Task: estimate the r2SCAN result for Cu3SbTe4(112) (I-42m).
Answer: adsorption energy of OH by r2SCAN 0.45 eV, adsorption energy of OOH by r2SCAN 3.88 eV and adsorption energy of OH less that of OOH by r2SCAN -3.431 eV

Task: estimate the r2SCAN result for Cu3NiO6(11-1) (P2/m).
Answer: adsorption energy of OH by r2SCAN 1.13 eV, adsorption energy of OOH by r2SCAN 4.27 eV and adsorption energy of OH less that of OOH by r2SCAN -3.134 eV